{"compound": "BeHgTe2", "space_group": "I-42d", "method": "r2SCAN+rVV10", "cell volume per atom [A^3/atom]": 27.7}
{"compound": "Fe9Lu2Er", "space_group": "R-3m", "system": "(01-18) surface", "method": "r2SCAN", "surface energy [J/m2]": 1.92}
{"compound": "MoTa6", "space_group": "C2/m", "system": "(10-1) surface", "method": "r2SCAN+rVV10", "surface energy [J/m2]": 3.12}
{"compound": "BeNi3Ti2", "space_group": "P6_3/mmc", "method": "r2SCAN", "modulus of elasticity in shear [GPa]": 89, "modulus of elasticity [GPa]": 229}
{"compound": "CoSr4O6", "space_group": "R-3c", "system": "(10-11) surface, no spin", "method": "r2SCAN+rVV10", "surface energy [J/m2]": 1.47}
{"compound": "Au4Bi2O5", "space_group": "Pnna", "system": "(010) surface", "method": "r2SCAN", "surface energy [J/m2]": 0.48}
{"compound": "Ga2FeMn", "space_group": "I4/mmm", "system": "(213) surface", "method": "r2SCAN", "vacuum work function [eV]": 4.36}
{"compound": "Cu2GaBSe4", "space_group": "I-4", "system": "(110) surface", "method": "r2SCAN", "surface energy [J/m2]": 0.37}
{"compound": "Ag3MgLi", "space_group": "P4/mmm", "method": "r2SCAN", "modulus of elasticity in shear [GPa]": 17, "modulus of elasticity [GPa]": 48}
{"compound": "Ag2TeBr6", "space_group": "R-3", "method": "r2SCAN+rVV10", "heat of formation [eV/atom]": -0.41}
{"compound": "Zn5Fe4", "space_group": "I4/mmm", "method": "r2SCAN", "modulus of elasticity in shear [GPa]": 50, "modulus of elasticity [GPa]": 132}
{"compound": "ferroelectric LiNbO3", "space_group": "R3c", "method": "r2SCAN", "mass per unit volume [g cm⁻³]": 4.64, "signed distance to the hull of all other phases (positive above) [meV/atom]": -27, "cohesive energy per atom [eV/atom]": 6.10, "observed": "density 4.7 g/cm³ (point group 3m, single crystal)"}